KInGe2O6 in C2/c | r2SCAN | crystal density: 4.89 g/cm3 | energy relative to competing phases: -6 meV atom⁻¹ | crystal binding energy relative to isolated atoms: 4.72 eV atom⁻¹
rhombohedral CeLi8O6 in #148 | r2SCAN | r2SCAN BTE coherent share of κ_lat at room temperature: 25 % | maximum-to-minimum directional phonon thermal conductivity ratio at room temperature from the r²SCAN functional: 1.0 | lattice thermal conductivity along the least conductive direction at room temperature (r2SCAN): 3.11 W m-1 K-1 | mean fractional phonon linewidth ⟨Γ/ω⟩ at room temperature from r²SCAN: 7.6 % | r2SCAN Boltzmann-transport lattice thermal conductivity κl along the best-conducting direction at room temperature: 3.20 W m-1 K-1 | thermal-conductivity-weighted median phonon mean free path at room temperature from r2SCAN BTE calculations: 26.2 nm
Li2GeO3 in Cmc21 | r2SCAN (remark: without LO-TO splitting) | top zone-centre optical mode: 797 1/cm
2H-lead(II) iodide | r2SCAN+rVV10 | frequency of the lowest-lying optic mode at the zone centre: 59 1/cm | highest optical phonon frequency for q → 0 including the nonanalytic term: 125 1/cm | smallest principal static dielectric constant: 5.66